Ni6Zn2C (space group Fm-3m) by r2SCAN -> density 8.72 g/cm³, energy above competing phases -55 meV/atom, cohesive energy 4.42 eV/atom, states at Fermi level 0.12 per eV per atom
Au6Cd8Al (space group R-3) by Meep, on r²SCAN -> contrast of the mask's dense lines 95.7 %, mask's difference in best focus between two pitches 16.4 nm
NdFe4Co (space group No. 187), (21-31) slab by r2SCAN -> surface energy 1.94 J/m2
Sb8Te9 (space group No. 166) by r²SCAN+D4 -> density 6.32 g/cm³, energy above competing phases -1 meV/atom, states at Fermi level 0.01 per eV per atom